When conversion of the ring species cyclo[C(CHC)CCHCHCH]* to cyclo[C(CHC)CCCHCH]* with release of H* onto Ir(111) is calculated with r2SCAN+rVV10//rev-vdW-DF2 (remark: not checked against measurements), the ΔE of reaction with adsorbates at infinite separation is 0.55 eV.

When the reaction HfI4 → HfI3* + I* at a full inhibitor layer of trimethoxy(propyl)silane (bound by Si(nPr)(OMe)3 → SiC6H15O3* + ½ H2; 1.9 per nm²), less one molecule per cell, on bare Ru(0001) (1.57 nm² cell) is calculated with optB88-vdW//r2SCAN+rVV10 (remark: not checked against measurements), the final-state energy with products adsorbed, relative to reactants at infinite separation is -4.25 eV.

We ran r2SCAN+rVV10 on the etch step (*Ge)2GeCl2 → the surface without it + GeCl2(g) (GeCl2 leaving; once the site has reacted with 1 Cl2) on Si0.5Ge0.5(100)-(2×1), with one Cl on each dimer atom (at a site where one Ge atom starts bonded to Cl at 2.14, Cl at 2.25, Ge at 2.43, Ge at 2.53 Å, 1.22 nm² cell) (remark: this method missed its lab check on desorption; includes the strain of a crowded layer; one random arrangement of the alloy) and found that its ΔEr for forming the separated products is 0.80 eV and its reaction energy of the product desorption step is 0.31 eV.

We ran HSE06-D3(BJ)//r2SCAN+rVV10 with a ωB97M-V cluster correction on the reaction Si-H* + MoCl5 → Si-Cl* + MoHCl4 on Si-H-terminated α-cristobalite SiO2(101) (4.9 groups/nm²) (1.63 nm² supercell) (remark: not checked against measurements) and found that its final-state energy with products adsorbed, relative to reactants at infinite separation is -1.11 eV, its net reaction energy with reactants and products at infinite separation is -0.59 eV and its byproduct desorption energy, E_des is 0.51 eV.